{"compound": "Ru3RhAl4", "space_group": "Fmmm", "method": "r2SCAN meta-GGA", "lattice constant a [Å]": 5.950, "lattice constant b [Å]": 5.953, "lattice constant c [Å]": 11.95, "density [g/cm³]": 8.067, "mean distance to the nearest neighbour [Å]": 2.575, "mean distance from Rh to its 8 nearest neighbours [Å]": 2.583}